intermetallic Pd<sub>5</sub>Mg in Cmmm
functional: r²SCAN
density: 10.23 g/cm³
mean distance to the nearest neighbour: 2.758 Å
lattice constant a: 3.864 Å
lattice constant b: 11.87 Å
lattice constant c: 3.938 Å
mean distance from the Mg site to its 12 nearest neighbours: 2.769 Å

TlGeSbI6 in P312
functional: HSE06
formation energy: -0.51 eV/atom

Ca2CdZnTe4 in I-4
functional: DD-RSH-CAM
calculated band gap: 3.24 eV

intermetallic TiPtPd<sub>2</sub> in P4/mmm
functional: HSE06
elastic Debye temperature: 390.6 K